PBEsol run on MgScCu4 (space group F-43m) finished: average DOS within approximately ±0.4 eV of the Fermi level = 0.509 states/eV per atom, Hill shear modulus = 58.00 GPa, Young's modulus E in the Hill approximation = 149.1 GPa, elastic constant C11 = 174.9 GPa, elastic constant C12 = 86.43 GPa, elastic constant C44 = 69.52 GPa
HSE06 run on AsRu2S2Sb (space group P2_1, #4) finished: theoretical band gap = 1.77 eV
HSE06 run on CGa4N3Zr8 (space group P-3m1, #164), neutral native C interstitial, 48-atom host supercell, chemical potentials taken from the elemental phases (remark: doubtful: it includes the strain energy of another functional's geometry) finished: defect formation enthalpy ΔHf = 2.24 eV
r²SCAN run on KLiMgO2(110) surface (space group C2/m, #12), film thickness 9.5 Å finished: E_vac − E_VBM = 3.75 eV
DD-r2SCANH run on GeS2O8 (space group C2/m), Cl substituting for O (site 3 of 3), 1 in 24 (remark: doubtful) finished: theoretical largest spacing between adjacent energy levels near the Fermi level = 4.175 eV
HSE06 run on Cd2S5SeZn4 (space group Cm, #8), neutral native Se interstitial, simulation box of 36 atoms finished: theoretical largest spacing between adjacent energy levels near the Fermi level = 2.160 eV, theoretical HOMO-LUMO gap = 2.160 eV
PBEsol run on LiP (space group P2_1/c, #14), substitutional Te impurity at the P site (4-fold site), 1 of 32 replaced finished: ΔE_sub = 1.24 eV
HSE06 run on CdSr2Ca2O5 (space group Cm) finished: theoretical band gap = 4.11 eV
MACE-MPA-0 (machine-learned potential) run on ordered TlBr0.8I0.2(100) surface (space group C2/m, #12), film thickness 13.5 Å finished: surface energy per unit area = 0.16 J m-2
HISS run on AsClTe (space group P3m1, #156), 2D form, number of layers: 2 (remark: doubtful) finished: CBM depth below vacuum = 3.28 eV
HSE06 run on Pd3Au2In2Sn (space group R3m), (11-20) surface, 4.4 Å film (remark: doubtful) finished: average DOS within approximately ±0.2 eV of the Fermi level = 0.451 states/eV per atom
r2SCAN+rVV10 run on ordered K0.5Na0.5TlO (space group Cm, #8), substitutional Pb impurity at the Tl site (site 1 of 2), 1 of 12 replaced finished: ΔE_sub = 0.41 eV